Calculations on Cd$_2$Ga$_2$O$_5$ (space group P$\bar{3}$m1, #164) with DFT (PBEsol) yield a theoretical band gap of 0.68 eV.

Calculations on SbGaP$_2$ (space group P3m1, #156) with vdW-DF-cx (remark: doubtful: it includes the strain energy of another functional's geometry) yield a formation energy of 0.06 eV/atom.

With DFT (PBEsol), we obtain for Pb$_3$HfZrO$_7$ (space group I4mm, #107) a theoretical smallest direct gap of 1.839 eV.

Calculations on cubic Sr2NdIn (space group Fm-3m) with DFT (r2SCAN) yield a magnetic moment of 1.24 μB/atom.

Calculations on hafnium trichloride (space group R$\bar{3}$, #148) with rev-vdW-DF2 yield a density of states at the Fermi level of 0.761 states/eV per atom and an energy relative to the P-31m structure of -0.13 meV/atom.

With PET-MAD-S 1.6 (machine-learned potential), we obtain for Ag2InSn (space group Cmmm) (-2% biaxial strain in the (010) plane) a volume of 20.4 Å³/atom.

Calculations on YPdInO$_4$ (space group I4mm, #107) with DFT (PBE) yield a formation energy of -1.75 eV/atom.

Calculations on VFe$_3$N (space group Pm$\bar{3}$m, #221) with SevenNet-l3i5 (machine-learned potential) yield a bulk modulus of 151 GPa.

Calculations on ordered In$_{0.5}$Ga$_{0.5}$Se (space group R3m, #160) (biaxially strained by +2% in the (0001) plane, cell otherwise fixed) with PBE+D3(BJ) (remark: without LO-TO splitting) yield a highest zone-center phonon of 258 cm-1.

With PBE+U, we obtain for Tl2Cr3VO8 (space group R-3m) a magnetic moment of 0.86 μB/atom.

Calculations on ZnTlInO$_4$ (space group R3m, #160) with PW91 yield a volume of 14.3 Å³/atom.

With DFT (PBE), we obtain for Hg$_3$Sb$_2$ (space group Pn$\bar{3}$m, #224) a formation energy of 0.22 eV/atom.

Calculations on hcp gold (biaxially strained by +1.6% in the (11$\bar{2}$0) plane) with PBE+D3 yield a density of states within about 0.2 eV of the Fermi level of 0.306 states/eV per atom, a mean Fermi velocity of 12.55 10⁵ m/s and a mean in-plane stress, positive in tension of 1.389 GPa.

With DFT (LDA), we obtain for GeGa$_2$Te$_4$ (space group R$\bar{3}$m, #166) a volume of 25.9 Å³/atom.

With WC, we obtain for an atomically thin sheet of HfSn$_2$S$_5$Se (-2.4% equibiaxial in-plane strain) a theoretical smallest direct gap of 0.940 eV.

Calculations on Au$_5$Cu$_3$Sn$_8$ (space group P$\bar{3}$m1, #164) with PET-OMat-S (machine-learned potential) yield a volume of 22.2 Å³/atom.